reaction H2O* + O* → 2 OH* on Ru(0001) precovered with 9.8 CO per nm², 1.02 nm² cell
functional: harmonic transition-state theory on r2SCAN+rVV10//rev-vdW-DF2
remark: the same calculation in rev-vdW-DF2 missed its lab check on clean surfaces' barriers
log10(k<sub>f</sub>/s⁻¹) at 200 °C, per site at unit coverages: 6.6
log10(k<sub>f</sub>/s⁻¹) at 300 °C, per site at unit coverages: 7.6
log10(k<sub>f</sub>/s⁻¹) at 400 °C, per site at unit coverages: 8.4
log10 of the reverse reaction rate per site in s⁻¹ at unit coverages and 300 °C: 6.8